Crystal; Space group; Case; Method; Result; experimental value
hexagonal Na3P; -; gap: HSE06, wavelength: 589, thickness: 500; an independent-particle absorption spectrum (r2SCAN, shifted to HSE06's gap); "computed energy of the absorption threshold above the fundamental gap 0.06 eV; index of refraction n for 589 nm light 2.89; 589 nm birefringence 0.238"; -
InPaO4; C2/c; gap: HSE06, wavelength: 589, thickness: 500; an independent-particle absorption spectrum (r2SCAN+rVV10, shifted to HSE06's gap); "computed energy of the absorption threshold above the fundamental gap 0.09 eV; spread of the absorption onset energy E_onset between polarisations 0.11 eV; optical absorption coefficient α at 589 nm 0.00 per μm; photovoltaic efficiency limit for an absorber thickness of 500 nm 0.0 %; index of refraction n for 589 nm light 2.23; 589 nm birefringence 0.062"; -
RbLaO2; R-3m; gap: HSE06, wavelength: 589, thickness: 500; an independent-particle absorption spectrum (r2SCAN, shifted to HSE06's gap); "computed energy of the absorption threshold above the fundamental gap 0.06 eV; index of refraction n for 589 nm light 1.88; 589 nm birefringence 0.088"; -
polar orthorhombic HfO2; Pca21; gap: HSE06, wavelength: 589, thickness: 500; an independent-particle absorption spectrum (r2SCAN, shifted to HSE06's gap); "computed energy of the absorption threshold above the fundamental gap 0.33 eV; spread of the absorption onset energy E_onset between polarisations 0.12 eV; optical absorption coefficient α at 589 nm 0.00 per μm; photovoltaic efficiency limit for an absorber thickness of 500 nm 0.0 %; index of refraction n for 589 nm light 2.12; 589 nm birefringence 0.049"; HfO2 (phase not stated): refractive index = 2.08 (at 480 nm)
enargite-type Cu3PS4; -; gap: HSE06, wavelength: 589, thickness: 500; an independent-particle absorption spectrum (r2SCAN, shifted to HSE06's gap); "computed energy of the absorption threshold above the fundamental gap 0.17 eV; spread of the absorption onset energy E_onset between polarisations 0.17 eV; optical absorption coefficient α at 589 nm 0.00 per μm; photovoltaic efficiency limit for an absorber thickness of 500 nm 13.2 %"; -
VO2; P-62c; gap: HSE06, wavelength: 589, thickness: 500; an independent-particle absorption spectrum (r2SCAN+U, shifted to HSE06's gap); "computed energy of the absorption threshold above the fundamental gap 0.13 eV; spread of the absorption onset energy E_onset between polarisations 0.03 eV; optical absorption coefficient α at 589 nm 0.00 per μm; photovoltaic efficiency limit for an absorber thickness of 500 nm 6.0 %; index of refraction n for 589 nm light 2.08; 589 nm birefringence 0.099"; VO2 (P21/c): refractive index = 2.51 (at 630 nm)
CuNbO3; C2/m; gap: HSE06, wavelength: 589, thickness: 500; an independent-particle absorption spectrum (r2SCAN, shifted to HSE06's gap); "computed energy of the absorption threshold above the fundamental gap 0.04 eV; index of refraction n for 589 nm light 2.60; 589 nm birefringence 0.297"; -
ZrVF6; Fm-3m; gap: HSE06, wavelength: 589, thickness: 500; an independent-particle absorption spectrum (r2SCAN+U, shifted to HSE06's gap); "computed energy of the absorption threshold above the fundamental gap 0.17 eV; spread of the absorption onset energy E_onset between polarisations 0.02 eV; optical absorption coefficient α at 589 nm 0.00 per μm; photovoltaic efficiency limit for an absorber thickness of 500 nm 1.2 %; index of refraction n for 589 nm light 1.58; 589 nm birefringence 0.004"; -
RbTlSbF5; Cm; gap: HSE06, wavelength: 589, thickness: 500; an independent-particle absorption spectrum (r2SCAN+rVV10, shifted to HSE06's gap); "computed energy of the absorption threshold above the fundamental gap 0.18 eV; spread of the absorption onset energy E_onset between polarisations 0.37 eV; optical absorption coefficient α at 589 nm 0.00 per μm; photovoltaic efficiency limit for an absorber thickness of 500 nm 0.0 %; index of refraction n for 589 nm light 1.76; 589 nm birefringence 0.052"; -
CaSc2O4; Cmcm; gap: HSE06, wavelength: 589, thickness: 500; an independent-particle absorption spectrum (r2SCAN, shifted to HSE06's gap); "computed energy of the absorption threshold above the fundamental gap 0.55 eV; index of refraction n for 589 nm light 2.01; 589 nm birefringence 0.043"; -
Lu2MgTiO6; P21/c; gap: HSE06, wavelength: 589, thickness: 500; an independent-particle absorption spectrum (r2SCAN, shifted to HSE06's gap); "computed energy of the absorption threshold above the fundamental gap 0.18 eV; spread of the absorption onset energy E_onset between polarisations 0.07 eV; optical absorption coefficient α at 589 nm 0.00 per μm; photovoltaic efficiency limit for an absorber thickness of 500 nm 0.0 %; index of refraction n for 589 nm light 2.12; 589 nm birefringence 0.048"; -
Rb2Sn2O3; I213; gap: G0W0, wavelength: 450, thickness: 500; an independent-particle absorption spectrum (r2SCAN+rVV10, shifted to G0W0's gap); "computed energy of the absorption threshold above the fundamental gap 0.04 eV; index of refraction n for 450 nm light 2.25; 450 nm birefringence 0.000"; -
AlGe2O5(OH); Pnma; gap: G0W0, wavelength: 589, thickness: 500; an independent-particle absorption spectrum (r2SCAN, shifted to G0W0's gap); "computed energy of the absorption threshold above the fundamental gap 0.60 eV; index of refraction n for 589 nm light 1.80; 589 nm birefringence 0.048"; -
BaHg(CO3)2; P21/c; gap: HSE06, wavelength: 589, thickness: 500; an independent-particle absorption spectrum (r2SCAN, shifted to HSE06's gap); "computed energy of the absorption threshold above the fundamental gap 0.47 eV; spread of the absorption onset energy E_onset between polarisations 0.40 eV; optical absorption coefficient α at 589 nm 0.00 per μm; photovoltaic efficiency limit for an absorber thickness of 500 nm 0.0 %; index of refraction n for 589 nm light 1.71; 589 nm birefringence 0.261"; -
Ga5Al(BO3)6; P-1; gap: G0W0, wavelength: 265, thickness: 500; an independent-particle absorption spectrum (r2SCAN, shifted to G0W0's gap); "computed energy of the absorption threshold above the fundamental gap 0.02 eV; index of refraction n for 265 nm light 1.81; 265 nm birefringence 0.092"; -
KNaAg2(CO3)2; Cm; gap: HSE06, wavelength: 589, thickness: 500; an independent-particle absorption spectrum (r2SCAN, shifted to HSE06's gap); "computed energy of the absorption threshold above the fundamental gap 0.07 eV; spread of the absorption onset energy E_onset between polarisations 1.07 eV; optical absorption coefficient α at 589 nm 0.00 per μm; photovoltaic efficiency limit for an absorber thickness of 500 nm 4.6 %; V_d 15.0"; -
LiCuNbBr7; C2; gap: HSE06, wavelength: 589, thickness: 500; an independent-particle absorption spectrum (r2SCAN+rVV10, shifted to HSE06's gap); "computed energy of the absorption threshold above the fundamental gap 0.05 eV; index of refraction n for 589 nm light 1.83; 589 nm birefringence 0.700"; -
rhombohedral LaGaO3; R-3c; gap: HSE06, wavelength: 589, thickness: 500; an independent-particle absorption spectrum (r2SCAN, shifted to HSE06's gap); "computed energy of the absorption threshold above the fundamental gap 0.19 eV; index of refraction n for 589 nm light 2.10; 589 nm birefringence 0.048"; -
NaAs2F7; Imm2; gap: HSE06, wavelength: 589, thickness: 500; an independent-particle absorption spectrum (r2SCAN+rVV10, shifted to HSE06's gap); "computed energy of the absorption threshold above the fundamental gap 0.44 eV; spread of the absorption onset energy E_onset between polarisations 0.20 eV; optical absorption coefficient α at 589 nm 0.00 per μm; photovoltaic efficiency limit for an absorber thickness of 500 nm 0.0 %; index of refraction n for 589 nm light 1.61; 589 nm birefringence 0.151"; -
KNiO2; C2/m; gap: own, wavelength: 589, thickness: 500; r2SCAN+U; "computed energy of the absorption threshold above the fundamental gap 0.19 eV; computed Kane parameter E_p for the transition across the lowest direct bandgap 0.02 eV; index of refraction n for 589 nm light 3.28; 589 nm birefringence 2.091"; -